hafnium pyrophosphate (space group No. 4) by r²SCAN (remark: without LO-TO splitting) -> highest-frequency Γ mode without LO–TO splitting 1271 1/cm